V2MoB6 (P6/mmm) by DFT (r2SCAN) -> 3d orbital population per V atom (occupied states) 3.9, occupied V 3d band centre relative to E_F -3.34 eV, 4d orbital population per Mo atom (occupied states) 5.2, occupied Mo 4d band centre relative to E_F -4.73 eV, 2p orbital population per B atom (occupied states) 2.5, occupied B 2p band centre relative to E_F -6.55 eV